First-principles data

At the r²SCAN+rVV10 shifted to the HSE06 gap level, RbPbCuCl6 (#5) shows a calculated onset above band gap of 0.06 eV, an onset of direct absorption at 10 per μm of 0.99 eV, a direct absorption at 589 nm of 3.1 per μm and an efficiency of an ideal solar cell 0.5 μm thick by direct absorption of 20.0 %.

According to r2SCAN, Sc2(SeO3)(SeO4)(TeO3) (#14) has a mean Bader charge (Sc) of 2.19 e, a mean Bader charge (Te) of 2.43 e, a mean Bader charge (Se) of 2.58 e and a mean Bader charge (O) of -1.20 e.

At the r²SCAN+rVV10 level, Ba2Au2Bi (Immm) shows a states at the Fermi level of 0.35 per eV per atom.

According to r²SCAN+rVV10, C10H14CuN2O7S2 (#2) has a mean Bader basin volume (N) of 12.4 Å³, a mean Bader basin volume (H) of 3.9 Å³, a mean Bader basin volume (Cu) of 11.1 Å³, a mean Bader basin volume (C) of 10.2 Å³, a mean Bader basin volume (O) of 16.8 Å³ and a mean Bader basin volume (S) of 14.8 Å³.

According to r2SCAN, TaV4Al3 (#47) has a field gradient Vzz (Ta) of -30.0 ×10²¹ V/m², a field gradient's asymmetry (Ta) of 0.45, a quadrupole coupling size (Ta) of 2300 MHz and a highest NQR line (Ta) of 483 MHz.

According to r2SCAN, Hf2RuGe2 (P4/mbm) has a nearest neighbours (Ru–Ge) of 2.49 Å and a nearest neighbours (Hf–Ge) of 2.69 Å.

According to r2SCAN, Ti2ON (#123) has an absorption of a small sphere in water (400 to 700 nm) of 47 μm²/μm³ and an absorption of a small sphere in water (700 to 1350 nm) of 1.4 μm²/μm³.

According to r²SCAN+U, RbCuPdF5 (#74) has a magnetic moment of 0.00 μB per atom.

According to r2SCAN, LiBa4CuO4(CO3)2 (#121) has a distance to the next valence band of 0.25 eV.

According to r2SCAN, Hf9W4Ni (P63/mmc) has an elastic constant (C11) of 227 GPa, an elastic constant (C12) of 106 GPa, an elastic constant (C13) of 117 GPa, an elastic constant (C33) of 254 GPa and an elastic constant (C44) of 62.8 GPa.

At the HSE06 level, Rb3CuSi4 (#59) shows a calculated band gap of 1.62 eV.

According to r2SCAN, LaPd2PtSi (#99) has a bulk modulus of 133 GPa.

At the r2SCAN level, ScRuIrGa (#47) shows a plasma frequency of 5.38 eV, a rms Fermi velocity of 6.66 ×10⁵ m/s, a resistivity times mean free path of 11.5 ×10⁻¹⁶ Ω m², a lowest plasma frequency of 5.14 eV, a highest plasma frequency of 5.78 eV and a resistivity times mean free path along best axis of 9.92 ×10⁻¹⁶ Ω m².

At the r2SCAN level, Sc3IrGa3Ge2 (#189) shows a reflectance (450 nm) of 52 %, a reflectance (550 nm) of 49 %, a reflectance (633 nm) of 50 % and a reflectance (650 nm) of 49 %.

According to r2SCAN, Ti5WZn4 (P4/mmm) has a formation energy of -0.20 eV per atom.

At the r2SCAN level, MgAlTiS4 (#74) shows an elastic constant (C44) of 46.3 GPa, an elastic constant (C55) of 44.4 GPa and an elastic constant (C66) of 5.5 GPa.